formula & system & functional & remark & D(0 K) [eV] \\
\hline
SeCl(NiPr2)⁻(g, loosely bound complex) → Se(NiPr2)⁻(g) + Cl(g) & - & ωB97M-V//ωB97X-D3(BJ) & not checked against measurements & 3.03 \\
the gas-phase dissociation Mg(NHMe)(NEtMe)⁺ → Mg(NEtMe) + NHMe⁺ (rearranged) & - & ωB97M-V//ωB97X-D3(BJ) & not checked against measurements & 2.11 \\
gas-phase dissociation MgCp(SiMe3)⁺ → MgCp + SiMe3⁺ & - & ωB97M-V//ωB97X-D3(BJ) & not checked against measurements & 1.30 \\
gas-phase dissociation Pt(MeCp)HMe2⁺ (rearranged) → PtHMe2 + MeCp⁺ & - & ωB97M-V//ωB97X-D3(BJ) & not checked against measurements; a ground state's spin is unsure & 4.30 \\
gas-phase dissociation Pt(OH)(hfac)⁻ → Pt(hfac)⁻ + OH & hfac: hexafluoroacetylacetonato & ωB97M-V//ωB97X-D3(BJ) & not checked against measurements; a ground state's spin is unsure & 4.03 \\
gas-phase dissociation ZnCl(dmae)⁺ (rearranged) → ZnCl + dmae⁺ (rearranged) & dmae: 2-dimethylaminoethoxo & ωB97M-V//ωB97X-D3(BJ) & not checked against measurements & 0.69 \\
the gas-phase dissociation Te(NH2)(NEt2)⁺ → Te(NEt2)⁺ + NH2 & - & ωB97M-V//ωB97X-D3(BJ) & not checked against measurements; a ground state's spin is unsure; spin-contaminated; the ion is at best metastable & 2.45 \\
gas-phase dissociation BMe2(hfac)⁺ → BMe(hfac)⁺ + CH3 & hfac: hexafluoroacetylacetonato & ωB97M-V//ωB97X-D3(BJ) & not checked against measurements & 0.19 \\
gas-phase dissociation V(NtBu)H3⁺ (rearranged) → V(NtBu)H2 + H⁺ & - & ωB97M-V//ωB97X-D3(BJ) & not checked against measurements; unsure, as CCSD(T) disagrees; spin-contaminated; lacks the spin-orbit correction & 9.49 \\
gas-phase dissociation ScCl3(NCMe)⁻ (rearranged) → ScCl2(NCMe) + Cl⁻ & NCMe: acetonitrile & ωB97M-V//ωB97X-D3(BJ) & not checked against measurements & 2.86 \\
gas-phase dissociation MgCp(tBu)⁻ → Mg(tBu) + Cp⁻ & - & ωB97M-V//ωB97X-D3(BJ) & not checked against measurements; the ion is at best metastable & 1.74 \\
gas-phase dissociation Mo(acac)3⁻ → Mo(acac)2 + acac⁻ & acac: acetylacetonato & ωB97M-V//ωB97X-D3(BJ) & not checked against measurements; spin-contaminated & 1.76 \\
gas-phase dissociation BMe2(dmp)⁺ → BMe2 + dmp⁺ (rearranged) & dmp: 3-dimethylaminopropyl & ωB97M-V//ωB97X-D3(BJ) & not checked against measurements & 2.10 \\
the gas-phase dissociation Cr(C2Me2)(CO)4⁻ → Cr(C2Me2)(CO)3⁻ + CO & C2Me2: 2-butyne & ωB97M-V//ωB97X-D3(BJ) & not checked against measurements; the double hybrid and the other functionals disagree & 0.78 \\
gas-phase dissociation GeCl3(hfac)⁻ → GeCl3 + hfac⁻ & hfac: hexafluoroacetylacetonato & ωB97M-V//ωB97X-D3(BJ) & not checked against measurements & 1.76 \\
the gas-phase dissociation Si(NMe2)3(OMe)⁺ → Si(NMe2)2(OMe) + NMe2⁺ (rearranged) & - & ωB97M-V//ωB97X-D3(BJ) & not checked against measurements & 2.83 \\